DFT results

Calculations on an N atom (in a molecule with no bond to the surface; bonded to H, C and N; donating an H bond to O) of intact adsorbed 1,2,4-triazole on α-cristobalite SiO2(101) with 2.4 OSiMe3 and 2.4 OH per nm² (coverage 0.61 per nm²) with r²SCAN ΔSCF on r²SCAN+rVV10 geometries (remark: its lab check passed, but had no case like this; one of several forms of this termination) yield a N 1s binding energy (referenced to the vacuum level of the adsorbate-free surface, calibrated to one measured line) of 406.25 eV.